Simulation summary

[PBEsol ΔSCF on r2SCAN+rVV10 geometries] amorphous HfO2 surface at a coverage of 6.7 OH per nm², N atom (bonded to 2 C and Mo, and to Hf of the surface) of intact adsorbed Mo(NMe2)4, adsorbed at an areal density of 0.84/nm² (remark: not checked against measurements; one small patch, and a learned potential made the glass; a lower magnetic state wasn't used; at best metastable, as a reacted form is lower): N 1s CLS relative to N bonded to 2 C and one Mo in free tetrakis(dimethylamido)molybdenum = -0.90 eV